DFT results

| compound | system | method | effective coordination number of cerium | mean bond length of cerium atoms [Å] | effective coordination number of hafnium | mean bond length of hafnium atoms [Å] | effective coordination number of oxygen | mean bond length of oxygen atoms [Å] |
|---|---|---|---|---|---|---|---|---|
| antipolar Pbca-HfO2 with 12.5% of the host cations replaced by cerium | coherent with the (111) plane of the polar phase at +2% biaxial strain, in its own most stable orientation, one SQS supercell (Hf28Ce4O64) | r2SCAN+rVV10 | 6.8 | 2.282 | 6.8 | 2.154 | 3.4 | 2.164 |